At the PBEsol level, a (101) slab of tetragonal TbTi2Ga4 intermetallic (space group I4/mmm) (4.2 Å slab) shows an electronic DOS in a window of about ±0.2 eV centered on the Fermi energy of 1.861 states/eV per atom, a spin polarization near the Fermi level of -45.20 % and a highest spin magnetic moment among all atomic sites of 5.960 μ_B.

According to PBEsol, a (110) slab of monoclinic Au5Zn2Al2 intermetallic (space group C2/m) (8.2 Å slab) has an electronic DOS in a window of about ±0.2 eV centered on the Fermi energy of 0.324 states/eV per atom.